Task: estimate the HSE06 on r2SCAN+rVV10 geometries result for an isolated slab with 6 metal-atom layers built from bulk ferroelectric Pca21 HfO₂ in the (001) orientation (biaxially strained by -1.5%, positive and negative faces capped with OH⁻ and H⁺ respectively, 1 of each per 25 Å² cell, polar axis [001]) (remark: not checked against measurements; sensitive to the arrangement of H; the k-mesh can miss a band edge).
Answer: ionisation energy (polarization's positive face) 7.13 eV, ionisation energy (polarization's negative face) 7.41 eV, electron affinity (polarization's positive face) 2.23 eV, electron affinity (polarization's negative face) 2.51 eV and calculated band gap (counting any surface states) 4.90 eV

Task: estimate the PBEsol + Boltzmann transport result for CrB-type ScSi [Cmcm] (remark: the same calculation in r2SCAN missed its lab check).
Answer: phonon-limited resistivity at 673 K (along a) 111 μΩ cm, phonon-limited resistivity at 673 K (along b) 71.4 μΩ cm, phonon-limited resistivity at 673 K (along c) 21.2 μΩ cm and phonon-limited resistivity at 673 K (averaged over directions) 42.7 μΩ cm